DFT results

r²SCAN predicts that a Fe dopant on a Co site (site 4 of 4) in rhombohedral Co7Cu intermetallic (R-3m, rhombohedral) (3.57% Fe) has a lattice constant a of 2.482 Å, a lattice constant c of 49.14 Å, a mean distance from the doped site to its 12 nearest neighbours of 2.506 Å and a change in volume per atom of 0.361 %.
r²SCAN gives a Re dopant on a vanadium site in alpha-Cu3O8V2 (1 in 4) a lattice constant a of 5.213 Å, a lattice constant b of 5.387 Å, a lattice constant c of 6.565 Å, a mean distance from the doped site to its 4 nearest neighbours of 1.753 Å and a change in volume per atom of 3.201 %.
r²SCAN predicts that a Ti dopant on a Fe site in tetragonal FeSn2 intermetallic (I4/mcm, tetragonal) (1 in 8) (remark: not the ground state) has a lattice constant a of 6.683 Å, a lattice constant c of 5.306 Å, a mean distance from the doped site to its 10 nearest neighbours of 2.854 Å and a change in volume per atom of 2.196 %.
r²SCAN predicts that ScCu2Si (Cmcm) has a lattice constant a of 3.848 Å, a lattice constant b of 9.475 Å and a lattice constant c of 6.356 Å.
r²SCAN gives a Ga dopant on an Al site (4-fold site) in tetragonal Sr2Pt4CuAl3 intermetallic (P-4m2, tetragonal) (1 in 12) a lattice constant a of 4.347 Å, a lattice constant c of 10.23 Å, a mean distance from the doped site to its 4 nearest neighbours of 2.583 Å and a change in volume per atom of -0.011 %.
r²SCAN gives trigonal ordered InP0.5As0.5 (P3m1, trigonal) a lattice constant a of 4.238 Å and a lattice constant c of 6.966 Å.
r²SCAN gives monoclinic ordered In0.2Ga0.4Al0.4Sb (Cm, monoclinic) a lattice constant a of 14.61 Å, a lattice constant b of 4.407 Å and a lattice constant c of 10.79 Å.
r²SCAN predicts that monoclinic LaRhSn2 intermetallic (P2_1/m, monoclinic) has a lattice constant a of 4.466 Å, a lattice constant b of 7.398 Å, a lattice constant c of 6.183 Å, a density of 8.357 g/cm³, a mean distance to the nearest neighbour of 2.828 Å and a mean distance from La to its 13 nearest neighbours of 3.469 Å.
r²SCAN+D3(BJ) gives a Be dopant on a Se site (site 3 of 3) in monoclinic hafnium selenide (HfSe3) (P2_1/m, monoclinic) (1 in 24) a lattice constant a of 5.338 Å, a lattice constant b of 3.694 Å, a lattice constant c of 9.307 Å, a mean distance from the doped site to its 4 nearest neighbours of 2.232 Å and a change in volume per atom of -3.605 %.
r²SCAN gives a Br dopant on an I site in a sheet of AcFI2 (1 in 18) a lattice constant a of 4.447 Å, a height between the outermost atoms of 4.590 Å, a mean distance from the doped site to its 6 nearest neighbours of 3.212 Å and a change in area per atom of -0.206 %.
r²SCAN predicts that orthorhombic tantalum nitride (Ta4N3) (Fmmm, orthorhombic) has a lattice constant a of 6.201 Å, a lattice constant b of 6.208 Å, a lattice constant c of 8.592 Å, a density of 15.38 g/cm³, a mean distance to the nearest neighbour of 2.169 Å and a mean distance from Ta to its 4 nearest neighbours of 2.185 Å.
r²SCAN gives Re substituting for Zn in InGaZnO4 (R3m) (1 in 4) a lattice constant a of 3.341 Å, a lattice constant c of 26.00 Å, a mean distance from the doped site to its 4 nearest neighbours of 2.017 Å and a change in volume per atom of 2.795 %.